AlB3N4 in P3m1; GFN1-xTB (tight binding) (remark: doubtful); harmonic mean of the directional hole effective masses: 2.409 m_0
KLaTi2O6 in P4/mmm; DFT (PBE) (remark: doubtful); harmonic mean of the directional hole effective masses: 1.455 m_0
Pb2ZrTiO6 in Pmm2; vdW-DF-cx (remark: doubtful); harmonic mean of the directional hole effective masses: 0.508 m_0
TaVO5 in P2/m, at 15 GPa; DFT-LDA; harmonic mean of the directional hole effective masses: 2.019 m_0
Cs2AuScCl6 in P-3m1; DFT (PBEsol) (remark: doubtful); harmonic mean of the directional hole effective masses: 3.436 m_0
LiSbO3 in R-3; r2SCAN+D4 (remark: doubtful); harmonic mean of the directional hole effective masses: 3.151 m_0
Al3InN4 in Pm-3m; DFT-LDA (remark: doubtful); harmonic mean of the directional hole effective masses: 0.409 m_0
SnCSi2O8 in C2, +3% biaxial strain in (010), no Poisson relaxation; PBE+D3(BJ) (remark: doubtful); harmonic mean of the directional hole effective masses: 3.499 m_0